{"formula": "Al2 As2 Ga1 P1", "sg": "Imm2", "case": "(010)-oriented surface, t_film = 18.0 Å", "xc": "PBE+SOC", "ionisation energy [eV]": 5.22}
{"formula": "molybdenum phosphide", "sg": "P63/mmc", "xc": "GGA-PBE", "electronic DOS in a window of about ±0.2 eV centered on the Fermi energy [states/eV per atom]": 0.417, "avg. Fermi velocity vF [10⁵ m/s]": 6.116}